DFT results

Within r²SCAN+rVV10, the reaction Mo(CO)6 → Mo(CO)5* + CO at a full inhibitor layer of (dimethylamino)trimethylsilane (bound by SiMe3(NMe2) + H* → SiC3H9* + C2H7N; 2.8 per nm²) on amorphous SiO2 with 4.1 OH per nm² (1.45 nm² cell) (remark: not checked against measurements; one patch of a glass that a learned potential made; the slab has a lower form) is found to have an apparent barrier (transition state vs. separated reactants) of 1.58 eV, an Ea from the adsorbed state of 2.13 eV, a ΔETS = ETS(with inhibitor) − ETS(without inhibitor), best site on each surface of 1.21 eV, a reaction energy with the products still adsorbed, referenced to the separated reactants of 1.04 eV and a ΔE, separated reactants → separated products of 1.04 eV.